According to OFR2, a neutral missing As atom (site 3 of 3) in Ca2Pt3CuAs4 (calcium platinum copper arsenide) in P-4m2, No. 115 (supercell of 30 atoms) has a density of states within about 0.4 eV of the Fermi level of 0.434 states/eV per atom.
At the DFT-PBEsol level, neutral Ar in an interstitial position in Sr2Ta5O9 (strontium tantalum oxide) in P4/mmm, No. 123 (supercell of 32 atoms) shows a density of states within about 0.4 eV of the Fermi level of 0.180 states/eV per atom.
According to DFT-HSE06, Ta replacing Nb (site 2 of 2) in Nb2TiSiC4 in P3m1, No. 156 (1/8 substitution) has a density of states within about 0.4 eV of the Fermi level of 0.307 states/eV per atom.
According to DFT-r2SCAN, Zr substituting for Ti in gamma-TiAl in P4/mmm (1 in 16) has a density of states within about 0.4 eV of the Fermi level of 0.814 states/eV per atom.
According to DFT-r2SCAN, Al replacing Zn (site 1 of 3) in intermetallic La2Au3Zn4Ga in P-4m2, No. 115 (1/16 substitution) has a density of states within about 0.4 eV of the Fermi level of 0.583 states/eV per atom.
At the optPBE-vdW level, Ca2PdZn4Si3 (calcium palladium zinc silicide) in P-4m2, No. 115 shows a density of states within about 0.4 eV of the Fermi level of 0.324 states/eV per atom.
According to HISS, neutral antisite Sc on the Sn sublattice in Sc6Sn2O (scandium tin oxide) in P-3m1, No. 164 (supercell of 27 atoms) has a density of states within about 0.4 eV of the Fermi level of 0.705 states/eV per atom.
At the DFT-r2SCAN level, Sn replacing Al (site 4 of 4) in intermetallic CaMg3Al8 in P3m1, No. 156 (1/24 substitution) shows a density of states within about 0.4 eV of the Fermi level of 0.404 states/eV per atom.
At the r²SCAN+D3(BJ) level, intermetallic Hf5Al11 in P4mm, No. 99 shows a density of states within about 0.4 eV of the Fermi level of 0.346 states/eV per atom.
According to DFT-PBEsol, Sc4PS4 in I4/m, No. 87 has a density of states within about 0.4 eV of the Fermi level of 0.282 states/eV per atom.
According to r²SCAN+D3(BJ), ZrV2 in P63/mmc has a density of states within about 0.4 eV of the Fermi level of 1.554 states/eV per atom.
At the DFT-r2SCAN level, In replacing Mg in intermetallic BaMgPdZn in R3m, No. 160 (1/8 substitution) shows a density of states within about 0.4 eV of the Fermi level of 0.534 states/eV per atom.
At the DFT-HSE06 level, a neutral As-on-Pd antisite (site 2 of 3) in La2Pd4As3P in P-4m2 (40-atom cell) shows a density of states within about 0.4 eV of the Fermi level of 0.265 states/eV per atom.
At the DFT-r2SCAN level, FeCo2Ge2 in Pmma shows a density of states within about 0.4 eV of the Fermi level of 0.636 states/eV per atom, a spin polarisation near the Fermi level of -36.02 % and a largest spin moment on one atom of 2.790 μB.
According to optB88-vdW, intermetallic Ti6RhCu in Fmmm, No. 69 has a density of states within about 0.4 eV of the Fermi level of 1.046 states/eV per atom.
At the r²SCAN+SOC level, YOs3B2 (yttrium osmium boride) in P6/mmm, No. 191 shows a density of states within about 0.4 eV of the Fermi level of 0.562 states/eV per atom.
According to DFT-PBEsol, intermetallic PuPt5 in F-43m, No. 216 (remark: not the ground state) has a density of states within about 0.4 eV of the Fermi level of 1.735 states/eV per atom, a spin polarisation near the Fermi level of 62.12 % and a largest spin moment on one atom of 4.542 μB.
At the r²SCAN+rVV10 level, neutral N in an interstitial position in CaCr2B6 (calcium chromium boride) in Immm, No. 71 (supercell of 27 atoms) shows a density of states within about 0.4 eV of the Fermi level of 0.404 states/eV per atom.
At the DFT-r2SCAN level, Pt replacing Co (next to 7 Co, 6 Ge and 1 Ni) in Co5Ni2Ge4 (cobalt nickel germanide) in P3m1, No. 156 (1/15 substitution) shows a density of states within about 0.4 eV of the Fermi level of 0.589 states/eV per atom, a spin polarisation near the Fermi level of -26.26 % and a largest spin moment on one atom of 1.996 μB.
According to MS-PBEl, intermetallic PtAuGa2 in P-3m1, No. 164 has a density of states within about 0.4 eV of the Fermi level of 0.364 states/eV per atom.
According to PBEsol+SOC, MoSi7C8 in I-4m2 has a density of states within about 0.4 eV of the Fermi level of 0.235 states/eV per atom, a largest spin moment on one atom of 1.043 μB and a largest orbital moment on one atom, in size of 0.018 μB.
At the DFT-PBEsol level, a neutral missing Sr atom in BaSrGe2 (barium strontium germanide) in Pmc2_1, No. 26 (supercell of 32 atoms) shows a density of states within about 0.4 eV of the Fermi level of 0.425 states/eV per atom.
According to SG4, Sc2CrC2 (scandium chromium carbide) in C2/m, No. 12 has a density of states within about 0.4 eV of the Fermi level of 0.618 states/eV per atom.
At the DFT-r2SCAN level, neutral antisite Ta on the Nb sublattice in Ta4NbCN4 in P3m1, No. 156 (supercell of 40 atoms) shows a density of states within about 0.4 eV of the Fermi level of 0.303 states/eV per atom.